Hf₂Ni₃Si₄ in No. 64, geometry optimized at the r²SCAN level, axis convention a < c < b by r2SCAN + SOC => areal ballistic conductance for transport normal to the (111) plane 0.418 ×10¹⁵ S/m²